Computed values

compound, symmetry, functional, low-frequency dielectric constant, lab value
Co2Mn3O8, No. 31, "r2SCAN+U, with PBEsol+U's ε∞", 15, -
double perovskite Ba2InTaO6, -, r2SCAN0, 24, "static permittivity 37.2 (ceramic, microwave frequency)"
Ca2LaRuO6, No. 7, "r2SCAN, with HSE06's ε∞", 21, -
Li2MnTi3O8, P31c, "r2SCAN+U, with HSE06's ε∞", 32, -
ZnBeSe2, No. 122, HSEsol, 8, -
TaO(PO4), No. 62, DFT-HSE06, 15, -
Zn3Ta2O8, No. 15, DFT-r2SCAN, 14, -
spinel CoCr2O4, -, "r2SCAN+U, with HSE06's ε∞", 10, -
Y3AlO6, Cmc21, r2SCANh, 13, -
Cu2ZnGeTeS3, No. 1, DFT-r2SCAN, 12, -
CdInAlSe4, I-4, r2SCANh, 9, -
anatase TiO2, I41/amd, r2SCANh, 43, static permittivity 30 (anatase)